Q: What does DFT-PBEsol give for ZrTl2 intermetallic (I41/amd)?
A: The formation enthalpy is -0.1 eV/atom.